Simulation summary

Formula, Space group, Case, Theory, Remark, Result
Zr3Ta2WC6, P1, "B replacing C (BC) (next to 2 Ta, 1 W and 3 Zr), 1 in 18", hybrid DFT (HSE06), doubtful: the cell isn't fully relaxed, electronic density of states near the Fermi level (within about 0.4 eV) 0.244 states/eV per atom
LaSbO4, I41/a, "(001) surface, 11.6 Å film", DFT (r2SCAN), -, IP 7.40 eV
MnVSb2O8, Cmmm, "(010) surface plane, 9.8 Å film", hybrid DFT (HSE06), -, largest atomic spin magnetic moment 3.649 μ_B
YTlSeTe, R3m, "Zr replacing Y (ZrY), 1 in 7", hybrid DFT (HSE06), -, calculated HOMO-LUMO gap 0.544 eV; total spin moment per cell 1 μ_B; largest atomic spin magnetic moment 0.573 μ_B
MgPt4Zn3, I4/mmm, "Cd replacing Zn (CdZn) (next to 4 Mg and 8 Pt), 1 in 15", r2SCAN+SOC, -, electronic density of states near the Fermi level (within about 0.4 eV) 0.224 states/eV per atom
ScCo4Au, F-43m, "Ga substituting for Au, 1 in 4", vdW-DF2, doubtful, total spin moment per cell 20.48 μ_B
Co2PtTe6, P-31m, "(11-20) surface plane, 6.7 Å film", hybrid DFT (HSE06), -, E_vac − EF 5.25 eV
In4AlP2Sb3, Cm, "(010) surface plane, 6.5 Å film", hybrid DFT (HSE06), -, calculated Eg^dir 1.059 eV
KCaBrI2, P2_1/m, -, hybrid DFT (HSE06), -, calculated energy gap 5.15 eV
hexagonal Pd2Ge, -, -, DFT (LDA), -, electronic density of states near the Fermi level (within about 0.4 eV) 0.233 states/eV per atom
Cs2SnBr4I2, I4/mmm, "(100) surface plane, 11.9 Å film", vdW-DF3-opt1, -, electron affinity (EA) 5.25 eV
Ag2Cu5, R-3m, "(11-20) surface plane, 5.3 Å film", DFT (LDA), doubtful: it includes the strain energy of another functional's geometry, surface energy 1.58 J m⁻²